{"compound": "a-InGaZnO4 at a low density of 5.53 g/cm³", "system": "In atom (neighbours O at 2.10, 2.10, 2.19, 2.21, 2.22 and 2.35 Å; nearest metal In at 3.23 Å; 4.65 Å from the defect) at an O vacancy with one H 2.4 Å away (charge 0; as H on metal; the missing O was bonded to 2 In and 1 Zn; the metals nearest to the vacant site are In at 1.9 Å, In at 2.3 Å, Zn at 2.4 Å, In at 3.2 Å and Zn at 3.3 Å)", "method": "HSE06 on r²SCAN geometries", "remark": "not checked against measurements; a learned potential made the glass; this method's Ga and In couplings were 30 to 70% too small in two measured radicals; the isotropic part lacks core polarization; this form is never the stable one in HSE06", "a_iso(¹¹⁵In) [MHz]": 71.6, "A_min(¹¹⁵In) (hyperfine principal value of smallest magnitude) [MHz]": 70.5, "principal hyperfine parameter A_ii of ¹¹⁵In (second largest in magnitude) [MHz]": 71.0, "strongest principal hyperfine coupling to the indium-115 nucleus [MHz]": 73.3}
{"compound": "amorphous In-Ga oxide (In:Ga = 1:2)", "system": "In atom (neighbours O at 2.08, 2.16, 2.20 and 2.44 Å; nearest metal Ga at 3.06 Å; 2.11 Å from the defect) with the most spin in its sphere at an O vacancy holding one H (charge 0; as H on metal; the missing O was bonded to 1 In and 2 Ga; nearest metals Ga at 1.7 Å, In at 2.1 Å, Ga at 2.4 Å, In at 3.0 Å and Ga at 3.6 Å)", "method": "HSE06 on r²SCAN geometries", "remark": "not checked against measurements; a learned potential made the glass; it may ionize in a larger cell; this method's Ga and In couplings were 30 to 70% too small in two measured radicals; the isotropic part lacks core polarization; this form is never the stable one in HSE06", "a_iso(¹¹⁵In) [MHz]": 6165, "A_min(¹¹⁵In) (hyperfine principal value of smallest magnitude) [MHz]": 6085, "principal hyperfine parameter A_ii of ¹¹⁵In (second largest in magnitude) [MHz]": 6091, "strongest principal hyperfine coupling to the indium-115 nucleus [MHz]": 6319}
{"compound": "amorphous multicomponent oxide with In, Ga and Zn cations in a mole ratio of 10:1:1", "system": "In atom (neighbours O at 2.06, 2.07, 2.12, 2.16 and 2.17 Å; nearest metal In at 3.14 Å; 4.66 Å from the defect) at an O vacancy holding one H (charge 0; as H on metal; the missing O was bonded to 3 In and 1 Ga; nearest metals Ga at 1.8 Å, In at 2.3 Å, In at 2.5 Å, In at 2.8 Å and In at 3.5 Å)", "method": "HSE06 on r²SCAN geometries", "remark": "not checked against measurements; a learned potential made the glass; it may ionize in a larger cell; this method's Ga and In couplings were 30 to 70% too small in two measured radicals; the isotropic part lacks core polarization; this form is never the stable one in HSE06", "a_iso(¹¹⁵In) [MHz]": 96.0, "A_min(¹¹⁵In) (hyperfine principal value of smallest magnitude) [MHz]": 91.0, "principal hyperfine parameter A_ii of ¹¹⁵In (second largest in magnitude) [MHz]": 92.0, "strongest principal hyperfine coupling to the indium-115 nucleus [MHz]": 105}